Computed values

r2SCAN+rVV10 gives a lone Mg ad-atom on Rh(100) (remark: this method missed its lab check on metal adatoms; the program warned about an electronic state) an Eb of the adatom relative to the free atom (negative = bound) of -3.331 eV.